According to time-dependent LDA, tetragonal RaMgCl4 (space group I4_1/a) has a main peak of electron energy loss by TDDFT of 22.0 eV. According to time-dependent r²SCAN, tetragonal Li2AlBS4 (space group I-4) has a main peak of electron energy loss by TDDFT of 19.3 eV. According to time-dependent LDA, rhombohedral LiGdS2 (space group R-3m) has a main peak of electron energy loss by TDDFT of 17.2 eV. At the time-dependent LDA level, orthorhombic LiSi2P3 (space group Imm2) shows a main peak of electron energy loss by TDDFT of 17.6 eV. According to time-dependent LDA, tetragonal cuprous tetrachloroaluminate (space group P-42c) has a main peak of electron energy loss by TDDFT of 20.3 eV. According to time-dependent LDA, rhombohedral lithium hexafluorophosphate (space group R-3) has a main peak of electron energy loss by TDDFT of 25.1 eV.